DFT results

Calculations on Gd₂RuB₆ (space group Pbam, no. 55) with DFT-r2SCAN yield a G-modulus of 177 GPa, a Young's modulus E of 410 GPa, a Poisson's ratio (μ) of 0.16, a density of 8.10 g/cm³, a bulk modulus of elasticity of 199 GPa and a universal anisotropy index A^U of 0.09.
With DFT-r2SCAN, we obtain for AgBi₂NbO₆ (space group P2₁/c, no. 14) a G-modulus of 40.8 GPa, a Young's modulus E of 104 GPa, a Poisson's ratio (μ) of 0.27, a density of 8.06 g/cm³, a bulk modulus of elasticity of 66.6 GPa and a universal anisotropy index A^U of 1.4.
With DFT-r2SCAN, we obtain for TaNbRuPt (space group Pmmm, no. 47) a G-modulus of 96.5 GPa, a Young's modulus E of 258 GPa, a Poisson's ratio (μ) of 0.33, a density of 14.9 g/cm³, a bulk modulus of elasticity of 257 GPa and a universal anisotropy index A^U of 1.0.
Calculations on Ba₄As₂O (space group P2₁/m, no. 11) with r²SCAN+rVV10 yield a G-modulus of 13.7 GPa, a Young's modulus E of 35.1 GPa, a Poisson's ratio (μ) of 0.28, a density of 4.97 g/cm³, a bulk modulus of elasticity of 24.5 GPa and a universal anisotropy index A^U of 3.0.
Calculations on La₂Pd₃Sb (space group P6₃/mmc, no. 194) with DFT-r2SCAN yield a G-modulus of 20.6 GPa, a Young's modulus E of 57.3 GPa, a Poisson's ratio (μ) of 0.39, a density of 8.23 g/cm³, a bulk modulus of elasticity of 82.5 GPa and a universal anisotropy index A^U of 1.9.
Calculations on Sc₂Pt (space group Pnma, no. 62) with DFT-r2SCAN yield a G-modulus of 28.7 GPa, a Young's modulus E of 78.4 GPa, a Poisson's ratio (μ) of 0.37, a density of 7.75 g/cm³, a bulk modulus of elasticity of 95.4 GPa and a universal anisotropy index A^U of 0.31.
With r²SCAN+U, we obtain for Cr4O3F9 (space group P1) a G-modulus of 55.1 GPa, a Young's modulus E of 122 GPa, a Poisson's ratio (μ) of 0.10, a density of 3.92 g/cm³, a bulk modulus of elasticity of 45.3 GPa and a universal anisotropy index A^U of 2.3.
Calculations on CuIn₂F₈ (space group C2/m, no. 12) with DFT-r2SCAN yield a G-modulus of 29.8 GPa, a Young's modulus E of 78.8 GPa, a Poisson's ratio (μ) of 0.32, a density of 5.33 g/cm³, a bulk modulus of elasticity of 59.0 GPa and a universal anisotropy index A^U of 8.0.